Calculations on MgGa2SnN4 (I-42m) with HSE06 yield a calculated energy gap of 2.40 eV. With HSE06, we obtain for Zn2MnTa2O8 (C2/c) a calculated energy gap of 4.21 eV.